Simulation summary

crystal	space group	system	theory	remark	ν_res, lowest resonant scattering frequency of phonons, sharp or broad, from phase shifts [THz]
wurtzite gallium mononitride	-	oxygen interstitial (O_i), q = +1, 1 unpaired spin	HSE06 (partly with r2SCAN force constants) + T-matrix	not checked against measurements; the defect's scattering is probably a little low; a charged defect's resonance can depend on the cell's size; leaves out scattering by the defect's spin or reorientation; from a small supercell, whose images affect the defect strongly	4.1
alpha-Al2O3	R-3c	P on Al's site, charge -2, P relaxed off the site	r2SCAN + T-matrix	not checked against measurements; the defect's scattering is probably a little low; a charged defect's resonance can depend on the cell's size	3.6